We ran rev-vdW-DF2//r2SCAN+rVV10 on the reaction OH(surface) + HF(g) → F(surface) + H2O(g) on AlN(10-10), with one OH on each top Al and one H on each top N, after replacing 4.3 OH per nm² by F (0.93 nm^2 surface supercell) (remark: not checked against measurements; the starting surface has a lower form) and found that its ΔEr averaged over coverage from 0 to this value is -0.43 eV and its mean energy of reaction for raising the coverage from 2.2 per nm² to this value is -0.43 eV.

When the etch step (*N)2SiF2 + H2O(g) → (*N)SiF2(OH) + *NH (H2O breaking the Si-N back bond; once the site has reacted with 1 HF) on amorphous Si3N4 with 4.3 NH2 and 4.3 NH per nm² (at the Si that starts bonded to F at 1.59, F at 1.60, N at 1.72 and N at 1.73 Å, whose 1.72 Å bond breaks, 1.16 nm² cell) is calculated with transition-state theory on rev-vdW-DF2//r2SCAN+rVV10 (remark: r2SCAN+rVV10 missed its lab check on barriers; its edge-sharing tetrahedra may be unusually reactive; one patch of a glass that a learned potential made; one site of one small amorphous model; the surface is metastable, as it has a lower form), the log10 reaction rate (s⁻¹ per free site, from gas, 1 Torr, 25 °C) is -14.5, the log10 reaction rate (s⁻¹ per free site, from gas, 1 Torr, 250 °C) is -7.5, the log10 reaction rate (s⁻¹ per free site, from gas, 1 Torr, 600 °C) is -3.6, the log10 of the rate constant in s⁻¹ for reaction from the adsorbed state at 25 °C is -13.4, the log10 of the rate constant in s⁻¹ for reaction from the adsorbed state at 250 °C is -2.5 and the log10 of the rate constant in s⁻¹ for reaction from the adsorbed state at 600 °C is 3.3.